First-principles data

Crystal	Symmetry	Case	Method	Result
AuCu3-type ScIn3	Pm-3m	+2% biaxial strain in the (001) plane	PET-MAD-S 1.6 (machine-learned potential)	E_strained − E_unstrained 4.498 meV/atom; avg. in-plane stress (+ = tension) 1.602 GPa
ordered GaP0.5Sb0.5	P-4m2, No. 115	+1% biaxial strain in the (001) plane	PET-OMAD-S (machine-learned potential)	E_strained − E_unstrained 1.525 meV/atom; avg. in-plane stress (+ = tension) 1.009 GPa
CaAgGaSb2	P3m1	-2% biaxial strain in the (0001) plane	MACE-MPA-0 (machine-learned potential)	E_strained − E_unstrained 5.562 meV/atom; avg. in-plane stress (+ = tension) -1.617 GPa
GaInN3Sc	Cm, No. 8	+1.6% biaxial strain in the (100) plane, other dimensions held	PET-OMAD-S (machine-learned potential)	E_strained − E_unstrained 7.240 meV/atom; avg. in-plane stress (+ = tension) 5.141 GPa
KLaO4Ti	P4/nmm, No. 129	+1.6% biaxial strain in the (001) plane	SevenNet-0 (machine-learned potential)	E_strained − E_unstrained 3.322 meV/atom; avg. in-plane stress (+ = tension) 2.260 GPa
WNbVSi6	P2	-2.4% uniaxial strain along [001], other dimensions held	SevenNet-l3i5 (machine-learned potential)	E_strained − E_unstrained 7.182 meV/atom; uniaxial normal stress (compression negative) -7.216 GPa
Al6CoIr5	Cmmm, No. 65	-2% uniaxial strain along [100]	PET-OMat-S (machine-learned potential)	E_strained − E_unstrained 4.801 meV/atom; uniaxial normal stress (compression negative) -5.696 GPa
ordered Ga0.5Al0.5P	P-4m2, No. 115	-1% biaxial strain in the (001) plane	PBE	E_strained − E_unstrained 1.815 meV/atom; avg. in-plane stress (+ = tension) -1.351 GPa
BN	Fmm2, No. 42	+2% uniaxial strain along [010], other dimensions held	vdW-DF-cx	E_strained − E_unstrained 0.594 meV/atom; uniaxial normal stress (compression negative) 0.945 GPa
ordered Hg0.5Zn0.5Se	P3m1, No. 156	+1.6% biaxial strain in the (0001) plane, other dimensions held	Stillinger-Weber (force field)	E_strained − E_unstrained 5.862 meV/atom; avg. in-plane stress (+ = tension) 2.246 GPa
Cd3S2Se	Cm, No. 8	-2.25% biaxial strain in the (100) plane, other dimensions held	Stillinger-Weber (force field)	E_strained − E_unstrained 11.88 meV/atom; avg. in-plane stress (+ = tension) -3.419 GPa
ordered WS1.5Se0.5	Pmm2, No. 25	+1% uniaxial strain along [001]	PBE+D3(BJ)	E_strained − E_unstrained 1.245 meV/atom; uniaxial normal stress (compression negative) 2.192 GPa
InGaAlP3	P3m1	+2% biaxial strain in the (10-10) plane	PET-OMat-S (machine-learned potential)	E_strained − E_unstrained 7.977 meV/atom; avg. in-plane stress (+ = tension) 2.764 GPa
Sb2Se2Te	-	freestanding sheet, +1.5% biaxial strain in its plane	PBE	E_strained − E_unstrained 3.322 meV/atom; mean normal membrane stress (tension positive) 1.195 N/m
cubic perovskite BaNbO3	-	+1.5% shear strain between [110] and [001]	MACE-MPA-0 (machine-learned potential)	E_strained − E_unstrained 0.572 meV/atom; shearing stress (τ) 0.858 GPa
F2HK	I4/mcm, No. 140	-2.4% biaxial strain in the (110) plane	LDA	E_strained − E_unstrained 4.441 meV/atom; avg. in-plane stress (+ = tension) -2.005 GPa
chalcopyrite In0.5Ga0.5P	-	-1.5% biaxial strain in the (001) plane	GFN1-xTB (tight binding)	E_strained − E_unstrained 3.424 meV/atom; avg. in-plane stress (+ = tension) -1.549 GPa
Bi2Se2Te	-	sheet, +2% biaxial strain in its plane	MACE-MPA-0+D3(BJ) (machine-learned potential)	E_strained − E_unstrained 5.498 meV/atom; mean normal membrane stress (tension positive) 1.380 N/m
Pb2SSe	P4/nmm	-0.75% biaxial strain in the (001) plane	PET-MAD-S 1.6 (machine-learned potential)	E_strained − E_unstrained 1.357 meV/atom; avg. in-plane stress (+ = tension) -1.052 GPa
SeZn	P4/nmm, No. 129	-3% biaxial strain in the (001) plane	PBEsol+D3(BJ)-ATM	E_strained − E_unstrained 9.846 meV/atom; avg. in-plane stress (+ = tension) -2.719 GPa
TlInS3	R3m	+1% biaxial strain in the (0001) plane	PBE+D3(BJ)	E_strained − E_unstrained 1.576 meV/atom; avg. in-plane stress (+ = tension) 1.163 GPa
Rh2O3(III)-type In2O3	-	+1.5% shear strain between [100] and [001]	MACE-MPA-0 (machine-learned potential)	E_strained − E_unstrained 0.643 meV/atom; shearing stress (τ) 1.057 GPa
HfSSe	-	freestanding sheet, +0.8% uniaxial strain along a shortest lattice vector	MACE-MPA-0 (machine-learned potential)	E_strained − E_unstrained 0.540 meV/atom; σ2D (uniaxial, tensile positive) 0.533 N/m
B20 NiSi	P213	+3% uniaxial strain along [110], other dimensions held	SevenNet-0 (machine-learned potential)	E_strained − E_unstrained 6.330 meV/atom; uniaxial normal stress (compression negative) 5.657 GPa